DFT results

Calculations on a (100) slab of orthorhombic AlCo$_3$Ti$_2$ [Cmmm, No. 65] (6.2 Å film) with DFT-PBEsol yield a near-Fermi-level density of states (DOS, window half-width ≈ 0.2 eV) of 0.889 states/eV per atom and a maximum atom-resolved spin moment of 0.000 Bohr magnetons.

With DFT-PBEsol, we obtain for YbNi2Ge2 [I4/mmm] a near-Fermi-level density of states (DOS, window half-width ≈ 0.2 eV) of 1.495 states/eV per atom.